DFT results

Within r2SCAN+rVV10, a free-standing (001) slab of monoclinic (P21/c) Hf0.5Zr0.5O2 with 6 cation layers (2×1 cell with Hf and Zr in alternating planes, unpassivated surfaces, 2 Dy replacing Hf and 1 O vacancy per 53-Å² cell, dopants centrally placed) (remark: not checked against measurements) is found to have an effective coordination number averaged over Dy sites of 6.3, an average bond length d_avg at the Dy site of 2.292 Å, a mean Bader charge qB of dysprosium of 2.12 e, a min. Dy–Dy pair distance of 4.90 Å, a minimum distance between Dy and the oxygen vacancy of 2.20 Å and an average change in bond vectors far from the dopants of 0.14 Å.